Simulation summary

crystal; space group; theory; remark; mixing energy relative to AlInO3 and GaInO3 in the R3c structure [meV per atom]
rhombohedral AlGaIn2O6; R3; r2SCANh; doubtful: it includes the strain energy of another functional's geometry; 3.547